- gas-phase ion-pair formation e⁻ + TiMe → Ti⁺ + CH3⁻ + e⁻: ωB97M-V//ωB97X-D3(BJ) (remark: not checked against measurements; unsure, as CCSD(T) disagrees) thermochemical threshold at 0 K 8.66 eV
- process NiHCl(g) + e⁻ → NiH(g) + Cl⁺(g) + 2e⁻: ωB97M-V//ωB97X-D3(BJ) (remark: not checked against measurements) thermochemical threshold at 0 K 16.37 eV
- gas-phase dissociative electron attachment e⁻ + Nb(OEt)5 → Nb(OEt)4⁻ + OEt: r2SCAN-D4//ωB97X-D3(BJ) (remark: not checked against measurements; a structure keeps a stray imaginary mode) thermochemical threshold at 0 K 3.38 eV
- gas-phase fragmentation of AlH$_2$(NiPr$_2$) into separated NiPr$_2$⁺ (isomerized) and AlH$_2$⁻ ions by inelastic electron scattering: PBE0-D3(BJ)//ωB97X-D3(BJ) (remark: not checked against measurements) thermochemical threshold at 0 K 7.93 eV
- gas-phase dissociative ionization e⁻ + SnH2(thf) → SnH(thf) + H⁺ + 2 e⁻, thf: tetrahydrofuran: PBE0-D3(BJ)//ωB97X-D3(BJ) (remark: not checked against measurements) thermochemical threshold at 0 K 16.28 eV
- the gas-phase ion-pair formation e⁻ + InH2(NHtBu) → InH2⁻ + NHtBu⁺ (rearranged) + e⁻: CCSD(T)//ωB97X-D3(BJ) (remark: not checked against measurements) thermochemical threshold at 0 K 6.75 eV
- gas-phase ion-pair formation e⁻ + Si(NH2)(NMe2) → Si(NMe2)⁺ + NH2⁻ + e⁻: B2GP-PLYP-D3(BJ)//ωB97X-D3(BJ) (remark: not checked against measurements) thermochemical threshold at 0 K 9.85 eV
- the gas-phase ion-pair formation e⁻ + GaMe3(NH3) → GaMe2(NH3)⁺ + CH3⁻ + e⁻: PBE0-D3(BJ)//ωB97X-D3(BJ) (remark: not checked against measurements) thermochemical threshold at 0 K 8.20 eV
- gas-phase dissociative ionization e⁻ + PhEt → C8H9 (SMILES C[CH]c1ccccc1) + H⁺ + 2 e⁻, parent molecule: ethylbenzene: ωB97M-V//ωB97X-D3(BJ) thermochemical threshold at 0 K 17.16 eV
- gas-phase dissociative ionization e⁻ + RuEt → Ru⁺ + C2H5 + 2 e⁻: CCSD(T)//ωB97X-D3(BJ) (remark: not checked against measurements; a species has a lower, rearranged form; an atom's spin-orbit lowering may be too small) thermochemical threshold at 0 K 9.32 eV
- the gas-phase ion-pair formation e⁻ + SnH2Ph → SnH2⁺ (as loosely held pieces) + Ph⁻ + e⁻: ωB97M-V//ωB97X-D3(BJ) (remark: not checked against measurements) thermochemical threshold at 0 K 8.76 eV
- gas-phase dissociative electron attachment e⁻ + TiCpCl → TiCp⁻ + Cl: ωB97M-V//ωB97X-D3(BJ) (remark: not checked against measurements; a ground state's spin is unsure) thermochemical threshold at 0 K 5.00 eV
- electron attachment to an isolated SiH$_3$(OAc) molecule with dissociation into neutral SiH$_3$ and the OAc⁻ anion: ωB97M-V//ωB97X-D3(BJ) (remark: not checked against measurements) thermochemical threshold at 0 K 1.72 eV
- the gas-phase dissociative electron attachment e⁻ + Fe(NO)2 → Fe(NO)⁻ + NO: PBE0-D3(BJ)//ωB97X-D3(BJ) (remark: not checked against measurements) thermochemical threshold at 0 K 1.22 eV
- the gas-phase dissociative electron attachment e⁻ + TaF2Cl2 → TaFCl2⁻ + F: B2GP-PLYP-D3(BJ)//ωB97X-D3(BJ) (remark: not checked against measurements) thermochemical threshold at 0 K 4.64 eV
- the gas-phase dissociative ionization e⁻ + Ru(EtCp)2 → Ru(EtCp) + EtCp⁺ + 2 e⁻: r2SCAN-D4//ωB97X-D3(BJ) (remark: not checked against measurements; a ground state's spin is unsure) thermochemical threshold at 0 K 13.57 eV